Task: estimate the PBEsol result for the neutral V_Ag defect in Pd2AgCuIn [R3m] (calculated in a cell of 35 atoms).
Answer: density of states within about 0.4 eV of the Fermi level 0.553 states/eV per atom

Q: What does r2SCAN+rVV10 give for the Nb_Ta defect in C15 TaV2 [Fd-3m] (1-in-8 replacement)?
A: The density of states within about 0.4 eV of the Fermi level is 1.344 states/eV per atom.

Task: estimate the PBEsol result for the neutral Cr_Al defect (12-fold site) in Ta3CrAl2C2 [P3m1] (calculated in a cell of 32 atoms).
Answer: density of states within about 0.4 eV of the Fermi level 0.524 states/eV per atom, spin polarisation near the Fermi level 3.52 %, net spin moment of the cell 2.21 μB and largest spin moment on one atom 2.431 μB

Task: estimate the TM result for the La_Sc defect in Sc3O [R-3c] (1-in-24 replacement).
Answer: density of states within about 0.4 eV of the Fermi level 1.087 states/eV per atom

Task: estimate the LDA result for the Sn_Ga defect in full-Heusler LiIrGa2 (1-in-16 replacement).
Answer: density of states within about 0.4 eV of the Fermi level 0.409 states/eV per atom

Task: estimate the PBEsol result for the Sn_Al defect (10-fold site) in Zr2Al3 [Fdd2] (1-in-18 replacement).
Answer: density of states within about 0.4 eV of the Fermi level 0.537 states/eV per atom

Q: What does HSE06 give for Fe5Pt4Ni [Pmmm]?
A: The density of states within about 0.4 eV of the Fermi level is 0.418 states/eV per atom, the spin polarisation near the Fermi level is -53.23 % and the largest spin moment on one atom is 3.469 μB.

Q: What does HSEsol give for Ni substituting for Ge in LaZn2GaGe [Cmme] (1 in 6)?
A: The density of states within about 0.4 eV of the Fermi level is 0.228 states/eV per atom.